Simulation summary

Task: estimate the DFT-r2SCAN result for a neutral Zn vacancy in Sr3ZnPtO6 in R-3c (Zn-rich).
Answer: defect formation energy (no ionic relaxation) 5.23 eV and change in total magnetic moment 1.8 μB

Q: What does r2SCAN+rVV10 give for the (2-1-16) surface plane of InIrSe3 in R-3, #148 (Se termination above Se and In2Ir2Se2)?
A: The E_surf is 0.62 J m⁻².